Relaxed structures from a DFT study of Sc on Si's site at the Si core of the basal 30° Shockley partial in SiC (P63mc)

They can include metastable forms and reference structures, such as a clean host or a free molecule. Learned potentials proposed many of the starting structures, and made any amorphous part.

The defect in the dipole's cell (C448ScSi447, net moment 1 μB), relaxed in r2SCAN:
896
Lattice="19.1785 -20.1684 -0.681 18.2296 20.1684 0.7312 0 0 12.3107" pbc="T T T"
C 20.689 -0.315 0.026
Si 11.867 0.265 0.049
Si 17.14 0.311 0.039
Si 20.808 -2.204 0.144
C 15.391 -0.331 0.092
C 17.277 -17.957 0.184
Si 20.839 -17.332 0.19
C 20.89 -15.442 0.244
C 20.893 -5.357 0.248
Si 19.101 -4.731 0.234
C 19.044 -2.836 0.165
C 24.416 -2.822 0.199
Si 15.488 -2.22 0.197
Si 26.19 -2.124 0.224
C 15.558 -15.434 0.278
Si 19.117 -14.809 0.254
C 19.143 -12.913 0.287
C 24.503 -12.927 0.313
Si 15.587 -12.288 0.322
Si 20.927 -12.29 0.289
C 15.594 -10.403 0.324
C 20.933 -10.399 0.302
Si 17.37 -9.772 0.302
Si 22.714 -9.764 0.324
C 17.362 -7.88 0.286
C 22.705 -7.863 0.32
Si 15.582 -7.261 0.3
Si 20.917 -7.247 0.287
C 15.561 -5.376 0.274
Si 13.781 -4.756 0.314
Si 24.465 -4.705 0.286
C 13.739 -2.863 0.278
Si 10.249 -2.318 0.338
C 13.809 -12.902 0.361
C 10.258 -10.39 0.428
C 26.289 -10.404 0.384
Si 12.038 -9.774 0.375
C 12.034 -7.892 0.357
Si 10.253 -7.286 0.418
Si 26.285 -7.211 0.393
C 10.249 -5.414 0.422
C 26.279 -5.299 0.361
Si 28.071 -9.769 0.45
C 28.067 -7.856 0.475
Si 8.479 -4.785 0.496
Si 29.898 -4.709 0.547
C 8.486 -2.907 0.535
C 31.676 -5.355 0.593
C 29.948 -2.825 0.614
Si 5 -2.222 0.648
Si 8.668 0.248 0.591
C 3.222 -2.845 0.662
Si 31.756 -2.184 0.686
C 5.076 -0.328 0.746
C 31.892 -0.291 0.836
Si 3.329 0.312 0.773
Si 35.43 0.321 0.831
Si 30.13 0.346 0.852
C 3.428 2.203 0.87
Si 7.052 2.788 0.936
C 8.848 2.115 0.989
C 30.215 2.242 1.009
Si 33.747 2.845 0.952
C 7.091 4.685 0.994
Si 5.305 5.338 0.962
Si 7.113 7.86 1.04
Si 28.484 2.948 1.115
Si 10.698 5.297 1.122
Si 32.022 5.375 1.064
C 10.691 7.212 1.124
C 28.498 4.823 1.17
Si 26.716 5.417 1.243
C 26.711 7.297 1.235
Si 12.473 7.853 1.206
Si 28.49 7.905 1.174
C 12.465 9.753 1.215
Si 24.927 10.399 1.229
C 24.929 12.28 1.224
Si 12.475 12.921 1.246
C 24.988 2.258 1.329
C 12.498 4.684 1.26
C 23.178 4.755 1.33
Si 16.076 5.35 1.331
Si 21.402 5.374 1.349
C 16.053 7.246 1.285
C 21.383 7.266 1.313
Si 17.828 7.876 1.307
Si 23.153 7.898 1.288
C 17.819 9.765 1.293
C 23.15 9.777 1.268
Si 14.25 10.389 1.261
Si 19.598 10.399 1.293
C 14.255 12.289 1.28
C 19.605 12.292 1.299
Si 17.829 12.915 1.307
Si 23.16 12.908 1.27
C 17.855 14.804 1.336
C 23.175 14.791 1.3
Si 16.083 15.438 1.335
Si 21.411 15.431 1.335
C 14.339 2.19 1.427
C 19.701 2.215 1.439
Si 12.524 2.786 1.356
Si 17.914 2.837 1.434
Si 23.22 2.867 1.384
C 17.864 4.726 1.364
C 16.136 17.333 1.394
Si 17.926 17.964 1.412
Si 25.061 0.359 1.463
C 18.011 19.859 1.49
C 18.05 -0.323 1.584
C 23.319 -0.295 1.56
Si 14.449 0.298 1.605
Si 19.795 0.319 1.55
C 19.936 -17.959 1.714
Si 18.172 -17.328 1.731
C 16.389 -2.847 1.737
C 21.72 -2.825 1.705
Si 18.144 -2.212 1.693
Si 23.491 -2.181 1.701
C 12.661 -0.352 1.697
C 18.22 -15.438 1.787
Si 16.451 -14.804 1.817
Si 21.795 -14.815 1.793
C 21.821 -12.916 1.826
Si 18.254 -12.29 1.831
Si 23.608 -12.294 1.849
C 18.261 -10.402 1.839
Si 20.039 -9.769 1.839
C 14.695 -7.88 1.848
C 20.03 -7.873 1.827
Si 18.247 -7.254 1.819
C 18.223 -5.366 1.785
C 23.577 -5.342 1.827
Si 16.439 -4.74 1.796
Si 21.778 -4.721 1.782
C 27.192 -2.729 1.829
Si 12.827 -2.234 1.81
C 16.474 -12.912 1.851
Si 12.926 -12.274 1.912
C 12.929 -10.397 1.905
C 23.611 -10.397 1.869
Si 14.704 -9.771 1.866
Si 25.394 -9.76 1.914
C 25.388 -7.849 1.921
Si 12.914 -7.266 1.884
Si 23.596 -7.234 1.865
C 12.894 -5.38 1.869
Si 11.113 -4.758 1.944
Si 27.185 -4.657 1.909
Si 9.365 -9.774 1.975
C 9.363 -7.899 1.962
Si 7.59 -7.277 2.022
Si 28.964 -7.227 2.034
C 7.598 -5.401 2.045
C 11.066 -2.832 1.952
C 28.97 -5.324 2.05
Si 5.839 -4.75 2.104
Si 7.666 -2.259 2.116
Si 29.031 -2.161 2.123
Si 32.583 -4.722 2.154
C 5.877 -2.857 2.162
C 32.637 -2.825 2.22
Si 2.351 -2.209 2.212
C 7.828 -0.368 2.195
Si 34.436 -2.2 2.26
C 2.425 -0.314 2.29
Si 0.673 0.319 2.31
Si 6.028 0.287 2.275
C 29.216 -0.281 2.383
C 34.53 -0.305 2.359
Si 32.769 0.331 2.386
Si 27.572 0.545 2.39
C 6.128 2.175 2.442
Si 4.347 2.82 2.426
C 32.852 2.221 2.486
Si 31.098 2.861 2.547
C 4.397 4.713 2.484
Si 9.781 2.727 2.62
C 9.792 4.646 2.625
C 31.131 4.751 2.608
Si 8.002 5.309 2.558
C 8.009 7.222 2.584
C 27.605 2.359 2.689
Si 29.374 5.419 2.69
C 29.38 7.298 2.705
Si 9.793 7.849 2.652
C 9.787 9.755 2.679
Si 11.57 10.392 2.745
Si 25.842 2.921 2.829
C 25.826 4.793 2.804
Si 13.395 5.329 2.801
C 13.376 7.231 2.761
C 24.043 7.283 2.825
Si 15.155 7.866 2.812
Si 20.493 7.885 2.849
Si 25.819 7.903 2.779
C 15.145 9.759 2.807
C 20.486 9.77 2.831
C 25.816 9.777 2.76
Si 16.926 10.394 2.829
Si 22.263 10.402 2.811
C 11.569 12.299 2.77
C 16.933 12.291 2.841
C 22.269 12.29 2.812
Si 15.154 12.915 2.828
Si 20.497 12.914 2.839
C 11.607 2.136 2.898
C 22.35 2.231 2.945
C 15.191 4.713 2.871
C 20.525 4.737 2.901
Si 18.744 5.361 2.895
Si 24.054 5.398 2.85
C 18.721 7.255 2.853
C 15.18 14.807 2.858
C 20.518 14.801 2.868
Si 18.751 15.435 2.885
C 18.799 17.329 2.941
C 26.026 -0.26 3.035
C 17.035 2.206 2.983
Si 15.237 2.824 2.955
Si 20.572 2.848 2.963
C 15.4 -0.335 3.137
C 20.685 -0.312 3.11
Si 17.145 0.31 3.097
Si 22.429 0.335 3.068
C 19.044 -2.835 3.246
Si 20.807 -2.2 3.223
C 17.276 -17.955 3.26
Si 20.841 -17.332 3.265
C 20.892 -15.442 3.322
Si 19.118 -14.808 3.331
C 15.562 -5.376 3.349
C 20.893 -5.355 3.327
Si 19.101 -4.73 3.313
C 13.74 -2.867 3.335
C 24.437 -2.793 3.274
Si 15.489 -2.223 3.263
Si 26.224 -2.128 3.296
Si 11.791 0.255 3.297
C 15.558 -15.432 3.355
C 13.81 -12.903 3.438
C 19.144 -12.913 3.365
C 24.501 -12.924 3.39
Si 15.588 -12.287 3.397
Si 20.928 -12.29 3.366
C 15.594 -10.403 3.398
C 20.933 -10.399 3.38
Si 17.37 -9.772 3.379
Si 22.714 -9.765 3.402
C 12.034 -7.892 3.434
C 17.362 -7.879 3.362
C 22.704 -7.865 3.399
Si 15.583 -7.261 3.377
Si 20.917 -7.246 3.365
C 26.278 -5.303 3.44
Si 13.782 -4.758 3.386
Si 24.473 -4.694 3.362
C 10.257 -10.389 3.505
C 26.288 -10.404 3.462
Si 12.038 -9.774 3.451
Si 28.071 -9.769 3.528
Si 10.253 -7.287 3.486
Si 26.284 -7.213 3.471
C 10.248 -5.416 3.493
C 28.066 -7.858 3.554
Si 8.476 -4.791 3.584
Si 29.89 -4.697 3.618
C 8.474 -2.917 3.646
Si 10.228 -2.317 3.598
C 31.67 -5.348 3.669
C 3.223 -2.845 3.734
C 29.928 -2.794 3.678
Si 5.002 -2.222 3.717
Si 31.745 -2.186 3.759
C 5.087 -0.327 3.789
Si 3.334 0.312 3.83
Si 8.594 0.262 3.841
C 31.844 -0.29 3.906
Si 35.43 0.322 3.905
C 3.432 2.202 3.944
Si 30.082 0.359 3.96
Si 7.038 2.803 4.021
Si 33.745 2.848 4.026
Si 5.301 5.343 4.04
C 8.813 2.138 4.085
C 30.201 2.242 4.09
C 7.084 4.695 4.074
Si 32.023 5.375 4.138
Si 7.112 7.86 4.117
C 10.218 -0.507 4.161
Si 28.472 2.927 4.214
C 28.486 4.801 4.241
Si 10.7 5.297 4.197
C 10.691 7.212 4.2
Si 28.489 7.907 4.25
C 12.503 4.688 4.331
Si 26.713 5.416 4.321
C 26.711 7.295 4.313
Si 12.473 7.852 4.283
C 12.465 9.753 4.293
C 23.15 9.776 4.345
Si 14.249 10.39 4.339
Si 24.928 10.399 4.306
C 24.93 12.281 4.3
Si 12.472 12.924 4.323
Si 23.16 12.908 4.345
C 24.993 2.26 4.404
Si 12.536 2.796 4.428
C 17.863 4.725 4.442
C 23.181 4.754 4.407
Si 16.075 5.348 4.409
Si 21.404 5.374 4.426
C 16.052 7.245 4.363
C 21.384 7.265 4.391
Si 17.828 7.876 4.385
Si 23.155 7.897 4.365
C 17.819 9.765 4.371
Si 19.597 10.399 4.371
C 14.253 12.291 4.357
C 19.605 12.292 4.377
Si 17.829 12.915 4.385
C 17.855 14.804 4.414
C 23.176 14.792 4.373
Si 16.084 15.438 4.411
Si 21.412 15.431 4.41
Si 25.091 0.368 4.527
C 14.356 2.191 4.499
C 19.7 2.215 4.518
Si 17.912 2.835 4.513
Si 23.219 2.867 4.458
C 16.138 17.333 4.47
Si 17.927 17.964 4.489
C 23.348 -0.291 4.61
Si 19.79 0.32 4.629
C 18.01 19.859 4.568
C 18.035 -0.32 4.666
Si 14.534 0.297 4.667
C 19.94 -17.959 4.79
Si 18.175 -17.328 4.806
C 16.379 -2.843 4.816
C 21.727 -2.822 4.78
Si 18.139 -2.21 4.771
Si 23.498 -2.177 4.774
C 12.845 -0.367 4.753
C 18.221 -15.438 4.864
Si 16.452 -14.803 4.893
Si 21.792 -14.811 4.872
C 16.474 -12.91 4.928
C 21.819 -12.914 4.904
Si 18.255 -12.289 4.909
Si 23.607 -12.294 4.928
C 18.261 -10.401 4.917
C 23.611 -10.397 4.948
Si 14.708 -9.777 4.943
Si 20.039 -9.768 4.916
C 14.706 -7.893 4.925
C 20.029 -7.872 4.905
Si 18.245 -7.253 4.896
Si 23.597 -7.232 4.941
C 12.927 -5.419 4.946
C 18.22 -5.364 4.863
C 23.579 -5.337 4.901
Si 16.434 -4.738 4.874
Si 21.78 -4.718 4.858
C 27.193 -2.733 4.908
Si 12.872 -2.261 4.883
Si 12.927 -12.274 4.987
C 12.929 -10.396 4.982
Si 25.394 -9.76 4.992
C 9.365 -7.89 5.04
C 25.387 -7.848 5
Si 12.93 -7.286 4.961
Si 11.153 -4.838 5.019
Si 27.186 -4.66 4.986
C 11.166 -3.009 5.021
Si 9.366 -9.77 5.053
Si 7.589 -7.278 5.101
Si 28.965 -7.226 5.109
C 7.59 -5.406 5.125
C 28.973 -5.32 5.125
Si 5.829 -4.756 5.183
Si 32.584 -4.723 5.229
C 5.845 -2.87 5.241
Si 7.603 -2.251 5.198
Si 29.021 -2.151 5.212
C 32.637 -2.826 5.289
Si 2.359 -2.209 5.289
Si 34.437 -2.201 5.332
C 7.616 -0.358 5.295
C 2.445 -0.313 5.364
C 34.528 -0.305 5.424
Si 0.684 0.318 5.384
Si 5.931 0.303 5.366
Si 32.772 0.332 5.446
C 29.159 -0.262 5.489
C 6.103 2.189 5.523
Si 4.336 2.832 5.506
C 32.851 2.222 5.557
Si 31.099 2.865 5.622
C 4.391 4.721 5.563
Si 8.004 5.31 5.635
Si 9.8 2.74 5.687
C 9.797 4.653 5.702
C 31.13 4.752 5.683
C 8.009 7.222 5.662
Si 9.794 7.848 5.73
C 27.591 2.373 5.777
Si 29.374 5.419 5.758
C 13.374 7.229 5.84
C 29.379 7.295 5.776
C 9.788 9.754 5.757
C 25.817 9.779 5.837
Si 11.57 10.392 5.822
C 11.57 12.3 5.847
C 10.244 -0.516 5.9
Si 25.836 2.931 5.907
C 25.823 4.798 5.884
Si 13.393 5.326 5.882
Si 24.051 5.401 5.929
C 18.722 7.255 5.93
C 24.043 7.284 5.903
Si 15.154 7.865 5.89
Si 20.495 7.884 5.927
Si 25.82 7.904 5.857
C 15.144 9.758 5.884
C 20.487 9.77 5.909
Si 16.926 10.394 5.907
Si 22.264 10.402 5.889
C 16.933 12.29 5.919
C 22.27 12.291 5.889
Si 15.154 12.915 5.906
Si 20.497 12.915 5.916
C 15.18 14.807 5.934
C 20.521 14.802 5.945
C 11.637 2.154 5.958
C 22.358 2.23 6.022
Si 15.233 2.823 6.035
Si 20.576 2.847 6.04
C 15.189 4.713 5.951
C 20.528 4.736 5.978
Si 18.746 5.361 5.972
Si 18.753 15.436 5.961
C 18.803 17.33 6.017
C 25.94 -0.285 6.077
Si 22.454 0.336 6.134
Si 27.588 0.551 6.101
C 17.032 2.206 6.064
C 15.39 -0.33 6.247
C 20.704 -0.311 6.182
Si 11.867 0.265 6.204
Si 17.138 0.311 6.194
C 17.278 -17.955 6.333
Si 20.839 -17.332 6.344
C 19.048 -2.834 6.321
Si 20.813 -2.2 6.299
C 15.559 -15.431 6.43
C 20.891 -15.442 6.4
Si 19.117 -14.808 6.409
C 19.144 -12.913 6.443
Si 20.927 -12.29 6.445
C 17.362 -7.879 6.441
Si 20.918 -7.245 6.442
C 15.561 -5.376 6.429
C 20.895 -5.354 6.404
Si 19.103 -4.729 6.39
Si 24.471 -4.698 6.44
C 13.739 -2.863 6.434
C 24.428 -2.801 6.353
Si 15.488 -2.219 6.353
Si 26.205 -2.142 6.365
C 13.81 -12.901 6.514
C 24.503 -12.927 6.468
Si 15.589 -12.287 6.476
C 15.594 -10.403 6.479
C 20.933 -10.398 6.458
C 26.288 -10.403 6.54
Si 12.038 -9.773 6.53
Si 17.37 -9.772 6.457
Si 22.715 -9.763 6.48
C 12.033 -7.892 6.512
C 22.706 -7.861 6.476
Si 15.582 -7.261 6.455
Si 26.285 -7.212 6.549
C 26.279 -5.299 6.519
Si 13.78 -4.756 6.469
Si 10.249 -2.318 6.493
C 10.258 -10.388 6.581
Si 28.071 -9.769 6.605
C 28.067 -7.856 6.63
Si 10.253 -7.286 6.573
C 10.249 -5.414 6.577
C 31.675 -5.351 6.746
Si 8.479 -4.785 6.651
Si 29.896 -4.701 6.692
C 8.486 -2.907 6.69
C 29.942 -2.801 6.746
Si 8.667 0.247 6.747
C 3.222 -2.845 6.818
Si 5 -2.222 6.804
Si 31.76 -2.193 6.832
C 5.077 -0.328 6.902
Si 3.329 0.312 6.928
C 31.891 -0.297 6.971
Si 30.157 0.346 7.038
Si 35.435 0.322 6.973
C 3.429 2.203 7.025
C 8.848 2.115 7.144
Si 7.052 2.787 7.092
Si 33.748 2.849 7.099
C 7.091 4.685 7.15
Si 5.305 5.338 7.117
C 30.209 2.243 7.167
Si 32.024 5.378 7.215
Si 7.113 7.86 7.195
Si 28.491 2.973 7.295
C 28.494 4.826 7.318
Si 10.698 5.297 7.278
C 10.691 7.212 7.279
Si 28.49 7.908 7.325
C 12.497 4.684 7.415
Si 26.712 5.419 7.402
C 16.053 7.246 7.44
C 26.711 7.296 7.391
Si 12.473 7.853 7.361
Si 23.155 7.896 7.444
C 12.465 9.753 7.37
C 17.819 9.765 7.448
C 23.151 9.776 7.423
Si 14.249 10.39 7.416
Si 19.598 10.399 7.449
Si 24.927 10.399 7.384
C 14.254 12.29 7.435
C 24.929 12.28 7.379
Si 12.474 12.922 7.4
Si 23.16 12.908 7.425
C 25.001 2.256 7.487
Si 12.523 2.786 7.512
Si 23.22 2.867 7.541
C 17.864 4.726 7.519
C 23.184 4.753 7.487
Si 16.076 5.35 7.486
Si 21.404 5.373 7.505
C 21.385 7.264 7.469
Si 17.828 7.876 7.462
C 19.605 12.292 7.454
Si 17.829 12.915 7.462
C 17.855 14.804 7.491
C 23.175 14.791 7.455
Si 16.084 15.438 7.487
Si 21.412 15.431 7.49
C 16.139 17.333 7.543
Si 25.077 0.366 7.625
C 14.339 2.19 7.582
C 19.702 2.216 7.593
Si 17.914 2.838 7.589
Si 17.928 17.964 7.564
C 18.014 19.859 7.638
C 18.051 -0.322 7.737
C 23.35 -0.296 7.711
Si 19.795 0.32 7.699
Si 18.145 -2.211 7.847
Si 14.448 0.298 7.76
C 19.936 -17.959 7.868
Si 18.172 -17.328 7.884
C 18.219 -15.439 7.942
Si 21.795 -14.815 7.949
C 18.223 -5.365 7.939
Si 21.78 -4.719 7.937
C 16.39 -2.847 7.891
C 21.728 -2.822 7.861
Si 23.5 -2.184 7.859
C 12.66 -0.352 7.852
Si 16.451 -14.804 7.971
C 16.474 -12.912 8.006
C 21.821 -12.916 7.981
Si 18.254 -12.29 7.987
Si 23.608 -12.294 8.005
C 18.261 -10.402 7.994
C 23.611 -10.396 8.024
Si 14.705 -9.77 8.021
Si 20.039 -9.769 7.994
C 14.695 -7.88 8.003
C 20.03 -7.873 7.982
Si 12.914 -7.266 8.039
Si 18.247 -7.253 7.974
Si 23.597 -7.231 8.02
C 12.894 -5.379 8.024
C 23.581 -5.334 7.982
Si 16.439 -4.74 7.951
C 27.207 -2.716 7.983
Si 12.826 -2.234 7.965
Si 12.93 -12.27 8.064
C 12.931 -10.394 8.06
Si 9.366 -9.774 8.13
Si 25.395 -9.76 8.07
C 9.363 -7.899 8.117
C 25.388 -7.846 8.078
Si 11.113 -4.758 8.1
Si 27.192 -4.656 8.063
C 11.066 -2.832 8.107
Si 7.59 -7.277 8.178
Si 28.966 -7.226 8.186
C 7.598 -5.401 8.2
C 28.976 -5.321 8.2
Si 5.839 -4.75 8.26
Si 32.587 -4.725 8.307
C 5.877 -2.857 8.317
Si 7.666 -2.259 8.272
Si 29.064 -2.168 8.292
C 32.645 -2.829 8.366
Si 2.35 -2.209 8.367
Si 34.444 -2.201 8.408
C 7.828 -0.368 8.35
C 2.424 -0.314 8.444
Si 6.027 0.287 8.431
Si 27.66 0.553 8.438
C 34.551 -0.306 8.497
Si 0.673 0.319 8.463
Si 32.805 0.334 8.522
C 29.297 -0.295 8.592
C 6.127 2.175 8.598
C 32.861 2.224 8.631
Si 4.346 2.82 8.582
C 4.397 4.713 8.64
Si 31.11 2.867 8.706
Si 8.002 5.309 8.714
C 8.009 7.222 8.739
Si 9.781 2.727 8.775
C 9.792 4.646 8.781
C 31.134 4.756 8.758
Si 29.384 5.436 8.838
Si 9.793 7.85 8.808
C 9.788 9.755 8.834
C 27.63 2.361 8.88
C 13.376 7.231 8.916
C 29.383 7.308 8.852
Si 25.82 7.904 8.936
C 25.816 9.777 8.915
Si 11.57 10.392 8.9
C 11.571 12.3 8.925
Si 25.851 2.915 8.999
C 15.19 4.713 9.026
C 25.831 4.787 8.965
Si 13.395 5.329 8.956
Si 24.056 5.396 9.01
C 18.721 7.255 9.008
C 24.045 7.281 8.981
Si 15.155 7.866 8.967
Si 20.494 7.884 9.005
C 15.145 9.758 8.962
C 20.487 9.77 8.986
Si 16.927 10.394 8.984
Si 22.263 10.402 8.966
C 16.934 12.29 8.996
C 22.269 12.29 8.967
Si 15.155 12.914 8.983
Si 20.497 12.914 8.994
C 15.183 14.806 9.012
C 20.518 14.801 9.023
Si 18.751 15.436 9.039
C 11.607 2.136 9.054
C 17.035 2.206 9.137
C 22.352 2.23 9.1
Si 15.237 2.824 9.11
Si 20.571 2.849 9.118
C 20.526 4.736 9.056
Si 18.744 5.361 9.05
C 18.798 17.33 9.095
C 26.091 -0.232 9.229
Si 22.419 0.336 9.211
C 15.399 -0.335 9.291
C 20.682 -0.314 9.255
Si 17.144 0.31 9.251
C 17.278 -17.957 9.414
Si 20.84 -17.333 9.421
C 19.044 -2.836 9.4
C 24.448 -2.784 9.433
Si 15.488 -2.223 9.417
Si 20.806 -2.202 9.377
C 15.558 -15.433 9.51
C 20.891 -15.442 9.477
Si 19.117 -14.809 9.487
C 19.143 -12.914 9.52
C 24.501 -12.923 9.546
Si 20.927 -12.29 9.522
C 20.933 -10.399 9.535
Si 17.37 -9.772 9.534
C 17.362 -7.88 9.517
Si 15.583 -7.261 9.533
Si 20.917 -7.247 9.52
C 15.562 -5.376 9.504
C 20.892 -5.356 9.481
Si 13.782 -4.758 9.541
Si 19.101 -4.731 9.468
Si 24.479 -4.691 9.519
C 13.74 -2.867 9.49
Si 26.242 -2.132 9.46
Si 11.791 0.255 9.453
C 13.809 -12.901 9.593
Si 15.588 -12.287 9.553
C 15.594 -10.403 9.554
C 26.289 -10.403 9.617
Si 12.038 -9.773 9.606
Si 22.714 -9.765 9.557
C 12.034 -7.892 9.589
C 22.704 -7.865 9.552
Si 10.253 -7.287 9.641
Si 26.287 -7.209 9.627
C 10.248 -5.416 9.648
C 26.285 -5.293 9.597
C 10.258 -10.388 9.66
Si 28.072 -9.768 9.683
C 28.068 -7.855 9.708
Si 8.476 -4.791 9.74
C 31.68 -5.357 9.824
Si 29.902 -4.711 9.771
C 8.474 -2.918 9.801
C 29.958 -2.826 9.824
Si 10.228 -2.317 9.754
C 3.222 -2.844 9.889
Si 5.001 -2.222 9.873
Si 31.772 -2.191 9.911
C 5.085 -0.327 9.945
C 31.944 -0.298 10.039
Si 3.332 0.312 9.985
Si 8.594 0.262 9.996
Si 30.212 0.333 10.123
Si 35.434 0.321 10.06
C 3.431 2.202 10.099
C 8.813 2.138 10.241
C 30.23 2.243 10.245
Si 7.037 2.803 10.177
Si 33.749 2.846 10.182
C 7.083 4.695 10.229
Si 5.301 5.343 10.196
C 10.218 -0.507 10.316
Si 32.024 5.377 10.295
Si 7.112 7.86 10.273
Si 28.511 2.987 10.39
C 28.505 4.842 10.384
Si 10.7 5.297 10.352
C 10.691 7.212 10.355
Si 12.474 7.852 10.439
Si 28.491 7.908 10.406
C 12.466 9.753 10.448
C 12.503 4.688 10.486
Si 26.716 5.419 10.484
C 16.052 7.245 10.518
C 21.384 7.265 10.546
C 26.712 7.298 10.468
Si 17.828 7.876 10.54
Si 23.154 7.897 10.521
C 17.819 9.765 10.526
C 23.15 9.777 10.5
Si 14.25 10.389 10.494
Si 19.597 10.399 10.527
Si 24.928 10.4 10.462
C 14.256 12.288 10.513
C 19.605 12.292 10.532
C 24.93 12.281 10.455
Si 12.476 12.92 10.478
Si 17.829 12.915 10.54
Si 23.16 12.909 10.501
C 23.175 14.792 10.528
C 24.99 2.251 10.567
Si 12.537 2.796 10.583
Si 23.216 2.869 10.621
C 17.863 4.725 10.597
C 23.18 4.754 10.564
Si 16.075 5.348 10.564
Si 21.403 5.374 10.582
C 17.855 14.804 10.569
Si 16.084 15.438 10.567
Si 21.411 15.431 10.565
C 16.137 17.333 10.625
Si 17.927 17.963 10.645
Si 24.993 0.357 10.721
C 14.356 2.191 10.654
C 19.699 2.215 10.672
Si 17.911 2.835 10.668
C 18.012 19.858 10.723
C 18.034 -0.321 10.818
C 23.295 -0.309 10.758
Si 14.534 0.297 10.822
Si 19.787 0.319 10.781
C 19.939 -17.96 10.947
C 21.721 -2.828 10.934
Si 18.137 -2.211 10.926
Si 23.492 -2.194 10.939
C 12.846 -0.367 10.909
Si 18.173 -17.33 10.964
C 18.22 -15.44 11.02
Si 21.792 -14.811 11.027
C 18.22 -5.365 11.017
Si 16.434 -4.738 11.029
Si 21.778 -4.723 11.013
C 16.379 -2.843 10.97
Si 12.872 -2.261 11.039
Si 16.45 -14.805 11.05
C 16.473 -12.911 11.084
C 21.819 -12.914 11.059
Si 12.928 -12.272 11.144
Si 18.254 -12.29 11.064
Si 23.607 -12.294 11.083
C 12.931 -10.395 11.138
C 18.26 -10.402 11.072
C 23.611 -10.397 11.103
Si 14.709 -9.776 11.099
Si 20.039 -9.769 11.071
Si 25.395 -9.76 11.147
C 14.706 -7.893 11.08
C 20.029 -7.873 11.06
Si 12.931 -7.286 11.117
Si 18.245 -7.254 11.052
Si 23.596 -7.234 11.094
C 12.927 -5.419 11.101
C 23.579 -5.34 11.052
Si 27.194 -4.648 11.146
C 27.213 -2.704 11.072
Si 9.367 -9.771 11.209
C 9.366 -7.891 11.196
C 25.388 -7.847 11.154
Si 11.153 -4.838 11.174
C 11.166 -3.009 11.176
Si 7.589 -7.278 11.257
Si 28.966 -7.225 11.265
C 7.59 -5.406 11.281
C 28.977 -5.321 11.281
Si 5.829 -4.756 11.338
Sc 27.521 0.451 11.28
Si 32.585 -4.724 11.388
C 5.844 -2.87 11.396
Si 7.602 -2.251 11.354
Si 2.357 -2.209 11.445
Si 29.1 -2.165 11.369
C 32.64 -2.827 11.452
Si 34.439 -2.201 11.492
C 7.616 -0.358 11.45
C 2.443 -0.314 11.521
Si 0.681 0.317 11.543
Si 5.93 0.303 11.522
C 29.411 -0.358 11.607
C 34.543 -0.307 11.589
Si 32.792 0.328 11.619
C 6.103 2.189 11.678
C 32.862 2.22 11.717
Si 4.336 2.832 11.662
C 4.39 4.721 11.718
Si 9.8 2.74 11.843
Si 31.11 2.864 11.786
C 31.134 4.754 11.839
Si 8.004 5.31 11.79
C 8.009 7.222 11.817
C 27.62 2.462 11.919
C 9.798 4.653 11.857
Si 29.378 5.426 11.925
C 29.381 7.301 11.935
Si 9.794 7.849 11.885
C 9.788 9.755 11.912
C 25.816 4.803 12.039
Si 13.393 5.326 12.037
C 13.374 7.229 11.995
Si 15.154 7.865 12.045
Si 25.819 7.904 12.013
C 15.145 9.757 12.04
C 25.817 9.78 11.993
Si 11.57 10.392 11.978
Si 22.263 10.403 12.044
C 11.571 12.299 12.003
C 22.27 12.292 12.044
C 10.244 -0.516 12.056
C 11.638 2.154 12.113
Si 25.865 2.925 12.075
C 15.189 4.713 12.107
C 20.526 4.736 12.133
Si 18.744 5.361 12.127
Si 24.051 5.404 12.087
C 18.721 7.255 12.086
C 24.041 7.287 12.058
Si 20.494 7.885 12.082
C 20.487 9.771 12.064
Si 16.926 10.394 12.062
C 16.933 12.29 12.074
Si 15.155 12.914 12.061
Si 20.497 12.915 12.072
C 15.181 14.806 12.091
C 20.52 14.802 12.101
Si 18.752 15.436 12.118
C 17.032 2.206 12.22
C 22.351 2.228 12.177
Si 15.234 2.823 12.191
Si 20.572 2.847 12.196
C 18.801 17.331 12.174
C 25.839 -0.317 12.28
Si 22.431 0.332 12.305
